compound, space group, system, theory, remark, result
corundum (Al2O3), -, "substitutional Bi impurity at the Al site, net magnetization 1 μB (q = +1), 0 μB (q = 0)", DD-r2SCAN, "such barriers missed their lab check, and real ones can be far lower", "height of the crossing point above the initial-state minimum in the configuration coordinate diagram, hole capture at q = 0 1.72 eV; Marcus hole-capture barrier, q = 0 1.23 eV"
rutile GeO2, -, "Zn_Ge, total magnetic moment 1 μB for q = -1 and 0 μB for q = -2", HSE06 hybrid DFT, "such barriers missed their lab check, and real ones can be far lower", "classical e⁻ capture barrier (CCD curve crossing, q_initial = -1) 1.23 eV; nonradiative electron capture barrier in the Marcus approximation, charge state -1 before capture 1.49 eV; Marcus hole-capture barrier, q = -2 0.03 eV"
α-quartz O2Si, -, "B_Si–P_Si, spin state with total moment 1 μB for defect charge -1 and 0 μB for defect charge -2, metastable form of the defect at charge -2", HISS, "one charge is never the lowest (negative U); the pair isn't bound at some charges; such barriers missed their lab check, and real ones can be far lower", "classical e⁻ capture barrier (CCD curve crossing, q_initial = -1) 0.07 eV; nonradiative electron capture barrier in the Marcus approximation, charge state -1 before capture 0.05 eV; Marcus hole-capture barrier, q = -2 2.20 eV"
β-N4Si3, P63/m, "Mg_Si–Si_N, N site with Si coordination number 3 and average bond distance 1.73 Å, supercell moment 0 μB for charge +1, 1 μB for charge 0", DD-r2SCAN, "from an extrapolated curve; such barriers missed their lab check, and real ones can be far lower", "classical e⁻ capture barrier (CCD curve crossing, q_initial = +1) 1.94 eV"
wurtzite AlN, P63mc, "Ga on Al's site next to a vacancy of N, net spin 1 μB at charge 0 and 0 μB at charge -1, in a metastable form at charge 0", HSE06 hybrid DFT, "such barriers missed their lab check, and real ones can be far lower", "classical e⁻ capture barrier (CCD curve crossing, q_initial = 0) 0.05 eV; nonradiative electron capture barrier in the Marcus approximation, charge state 0 before capture 0.04 eV"
monoclinic HfO2, P21/c, "W on Hf's site next to interstitial H, net spin 0 μB at charge +3 and 1 μB at charge +2", r2SCAN meta-GGA, "the pair isn't bound at some charges; such barriers missed their lab check, and real ones can be far lower", "classical e⁻ capture barrier (CCD curve crossing, q_initial = +3) 0.88 eV; nonradiative electron capture barrier in the Marcus approximation, charge state +3 before capture 0.86 eV"
zinc-blende GaAs, F-43m, "Se on As's site next to a vacancy of As, net spin 1 μB at charge +1 and 0 μB at charge 0", DD-r2SCAN, "one charge is never the lowest (negative U); one vibration describes it poorly; from an extrapolated curve; such barriers missed their lab check, and real ones can be far lower", "height of the crossing point above the initial-state minimum in the configuration coordinate diagram, hole capture at q = 0 0.01 eV; Marcus hole-capture barrier, q = 0 0.00 eV"
GaN, -, "Sc_Ga–N_i, total magnetic moment 1 μB for q = 0 and 0 μB for q = -1", HSE06 hybrid DFT, "such barriers missed their lab check, and real ones can be far lower", "classical e⁻ capture barrier (CCD curve crossing, q_initial = 0) 0.00 eV; nonradiative electron capture barrier in the Marcus approximation, charge state 0 before capture 0.00 eV; height of the crossing point above the initial-state minimum in the configuration coordinate diagram, hole capture at q = -1 1.40 eV; Marcus hole-capture barrier, q = -1 0.59 eV"
monoclinic ZrO2, P21/c, "Ir on Zr's site, net spin 1 μB at charge -2 and 0 μB at charge -3", r2SCAN meta-GGA, "one charge is never the lowest (negative U); the host also self-traps holes; from an extrapolated curve; such barriers missed their lab check, and real ones can be far lower", "height of the crossing point above the initial-state minimum in the configuration coordinate diagram, hole capture at q = -3 1.89 eV"
wurtzite ZnO, P63mc, "Si on Zn's site next to a vacancy of O, net spin 1 μB at charge +3 and 0 μB at charge +2", HISS, "one charge is never the lowest (negative U); the pair isn't bound at some charges; from an extrapolated curve; such barriers missed their lab check, and real ones can be far lower", "classical e⁻ capture barrier (CCD curve crossing, q_initial = +3) 0.10 eV"
rutile O2Ti, -, "Ir_Ti, total magnetic moment 1 μB for q = 0 and 0 μB for q = -1", DD-r2SCAN, "depends on the cell's size; such barriers missed their lab check, and real ones can be far lower", "classical e⁻ capture barrier (CCD curve crossing, q_initial = 0) 0.36 eV; nonradiative electron capture barrier in the Marcus approximation, charge state 0 before capture 0.31 eV"
C-type O3Y2, -, "Cu_Y, at the Y site with 6 O neighbors (average distance 2.28 Å), spin moment 2 μB in the 0 charge state and 1 μB in the -1 charge state, with the 0 charge state in a metastable structure", DD-r2SCAN, "such barriers missed their lab check, and real ones can be far lower", "classical e⁻ capture barrier (CCD curve crossing, q_initial = 0) 2.48 eV"
diamond-cubic Ge, Fd-3m, "Ga on Ge's site next to Ga on Ge's site, net spin 1 μB at charge -1 and 0 μB at charge -2", HISS, "the pair isn't bound at some charges; from an extrapolated curve; such barriers missed their lab check, and real ones can be far lower", "classical e⁻ capture barrier (CCD curve crossing, q_initial = -1) 0.21 eV; nonradiative electron capture barrier in the Marcus approximation, charge state -1 before capture 0.37 eV; height of the crossing point above the initial-state minimum in the configuration coordinate diagram, hole capture at q = -2 0.08 eV; Marcus hole-capture barrier, q = -2 0.03 eV"
c-In2O3, -, "Te_O, spin state with total moment 1 μB for defect charge +3 and 0 μB for defect charge +2, metastable form of the defect at charge +3", r2SCAN meta-GGA, "it has rearranged away from the named sites; one charge is never the lowest (negative U); such barriers missed their lab check, and real ones can be far lower", "classical e⁻ capture barrier (CCD curve crossing, q_initial = +3) 0.17 eV"
Si, -, "Au_Si–Si_i, spin state with total moment 1 μB for defect charge 0 and 0 μB for defect charge -1, metastable form of the defect at charge 0", DD-r2SCAN, "it has rearranged away from the named sites; one charge is never the lowest (negative U); the carrier changes its orbital on the way; one vibration describes it poorly; such barriers missed their lab check, and real ones can be far lower", "classical e⁻ capture barrier (CCD curve crossing, q_initial = 0) 0.07 eV; nonradiative electron capture barrier in the Marcus approximation, charge state 0 before capture 0.02 eV"
hexagonal La2O3, P-3m1, "C_La, spin state with total moment 1 μB for defect charge -2 and 2 μB for defect charge -3, metastable form of the defect at charge -2", HSE06 hybrid DFT, "one charge is never the lowest (negative U); the same atoms are lower as another defect; the carrier changes its orbital on the way; one vibration describes it poorly; the host also self-traps holes; from an extrapolated curve; such barriers missed their lab check, and real ones can be far lower", "height of the crossing point above the initial-state minimum in the configuration coordinate diagram, hole capture at q = -3 1.51 eV"